Simulation summary

compound & space group & case & method & electron affinity [eV] & measured \\
\hline
brookite titania(0 1 0) slab & Pbca & t_film = 4.6 Å & GGA-PBE & 4.7 & TiO2 (rutile, P42/mnm): electron affinity 4 eV \\